First-principles data

[DFT (PBEsol)] In3GaP3As (space group Ima2, No. 46) (remark: doubtful: it includes the strain energy of another functional's geometry): energy relative to the Pm ordering = -5.313 meV atom⁻¹
[DFT (PBE)] MgZnO2 (space group Pmm2, No. 25), ordered P-4m2 structure (remark: doubtful: it includes the strain energy of another functional's geometry): energy relative to the Pm ordering = -0.304 meV atom⁻¹
[optB86b-vdW] Hf2CN (space group Pmmm, No. 47) (remark: doubtful: it includes the strain energy of another functional's geometry): energy relative to the Pm ordering = -5.749 meV atom⁻¹
[MACE-MPA-0 (machine-learned potential)] Mg4SSe3 (space group Cm), Cm order with 42% unlike pairs: energy relative to the Pm ordering = 0.401 meV atom⁻¹